DFT results

## monoclinic FeTa3 (P21/m, monoclinic)
r2SCAN results
density of states at the Fermi level: 0.60 per eV per atom

## rhombohedral Se8Ti3V (R-3m, rhombohedral)
r2SCAN+rVV10 results
density of states at the Fermi level: 0.32 per eV per atom

## monoclinic Bi2Pd4Sr3 (C2/m, monoclinic)
r2SCAN+rVV10 results
density of states at the Fermi level: 0.20 per eV per atom

## Sc5CuAu4 (P4/mmm)
r2SCAN results
density of states at the Fermi level: 0.59 per eV per atom

## CrCo2Os (Cmcm)
r2SCAN results
density of states at the Fermi level: 0.55 per eV per atom

## HfTi5 (P-62m)
r2SCAN results
density of states at the Fermi level: 0.89 per eV per atom

## hexagonal Ga2Rh3Sr (P6/mmm, hexagonal)
r2SCAN results
density of states at the Fermi level: 0.44 per eV per atom

## hexagonal Ba3NaO9Os2 (P63/mmc, hexagonal)
r2SCAN results
density of states at the Fermi level: 0.31 per eV per atom